compound & symmetry & case & functional & remark & result \\
\hline
CSe2 & R-3c & - & r²SCAN+rVV10 & - & ΔH$_f$ 0.69 eV atom⁻¹ \\
P$_4$Pb$_3$ & P$\bar{4}$3m, #215 & - & PET-OMat-S (machine-learned potential) & - & bulk modulus B 31 GPa \\
MgO$_8$W$_2$Zn & P2, #3 & - & GW (G0W0@PBE) & - & theoretical minimum direct band gap 4.748 eV \\
CsNa$_2$Sb & R3m, #160 & - & HSE06 & - & theoretical minimum direct band gap 0.731 eV \\
Al$_3$PtRu$_2$ & Cmmm, #65 & - & PBEsol & - & volume 13.4 A^3/atom \\
AlO$_3$Si & P$\bar{3}$1m, #162 & under biaxial strain of +1.5% in the (0001) plane & GW (G0W0@r²SCAN) & - & theoretical minimum direct band gap 8.304 eV \\
Ag$_3$AuTi$_3$ & Cmcm, #63 & Cmcm-ordered, unlike-pair fraction 44% & r2SCAN & doubtful: it includes the strain energy of another functional's geometry & ΔH$_f$ -0.14 eV atom⁻¹ \\
PTi & Fm$\bar{3}$m, #225 & - & PBEsol & - & electronic density of states near the Fermi level (within about 0.2 eV) 0.631 states/eV per atom; ⟨v$_F$⟩ 5.254 10⁵ m/s; arithmetic mean of the Voigt and Reuss shear moduli 86.28 GPa; E$_{Hill}$ 216.8 GPa; C$_{11}$ 359.7 GPa; C$_{12}$ 42.46 GPa \\
Ba3Ni2O5 & Immm & - & CHGNet 0.3.0 (machine-learned potential) & - & lowest zone-centre optic mode frequency (negative when imaginary) -150.5 cm⁻¹ \\
Hf$_2$Se$_4$Te$_2$V & C2/m, #12 & - & r²SCAN+D3(BJ) & - & volume 25.5 A^3/atom \\
Al$_4$Fe$_3$Mn$_2$ & P$\bar{3}$m1, #164 & - & LDA & - & electronic density of states near the Fermi level (within about 0.2 eV) 0.924 states/eV per atom; degree of spin polarisation around E$_F$ -20.18 %; maximum spin magnetic moment on a single atom 1.469 μB \\
CrLiTe$_2$ & R$\bar{3}$m, #166 & - & PBEsol & - & volume 27.8 A^3/atom \\
Cr$_2$FeGaN & P4/mmm, #123 & under biaxial strain of +1.2% in the (001) plane & rMS-RPBEl & doubtful & volume 11.4 A^3/atom \\
CoGaSc$_2$ & P4/mmm, #123 & - & MGGAC & - & net magnetic moment μ 0.22 Bohr magnetons per atom \\
IrO$_6$RhSr & P$\bar{3}$1c, #163 & - & HSE06 & doubtful & net magnetic moment μ 0.22 Bohr magnetons per atom \\
InSSc$_2$ & R$\bar{3}$m, #166 & - & MACE-MPA-0 (machine-learned potential) & - & volume 21.1 A^3/atom \\
Fe$_5$Pd & P$\bar{3}$m1, #164 & - & PBEsol & - & lowest zone-centre optic mode frequency (negative when imaginary) 29.36 cm⁻¹ \\
AgGdMg$_2$ & I4/mmm, #139 & pressurized to 4.5 GPa & HSE06 & - & net magnetic moment μ 0.00 Bohr magnetons per atom \\
Al$_4$AsP$_2$Sb & P3m1, #156 & - & PBEsol & without LO-TO splitting & maximum zone-center phonon frequency (no LO-TO splitting) 424 cm⁻¹ \\
Al5Sb3As2 & C2 & - & r2SCAN & - & volume 26.7 A^3/atom \\
La6Co2Ni & P-31m & - & LDA & - & ΔH$_f$ -0.10 eV atom⁻¹ \\
C$_2$O$_4$P$_4$Se$_3$ & C2/c, #15 & - & HSE06+D3 & - & theoretical minimum direct band gap 1.463 eV \\
cubic Br$_3$CsPb & - & - & HSE06 & - & theoretical minimum direct band gap 2.308 eV; ΔE (vs. Pnma phase) 12.39 meV per atom \\
AgEu$_2$Pd$_2$ & C2/c, #15 & - & PBEsol & - & isotropic aggregate V$_P$ 3.302 km/s; transverse sound velocity v$_t$ of the polycrystalline aggregate 1.607 km/s; Debye temperature from elastic constants 192.1 K \\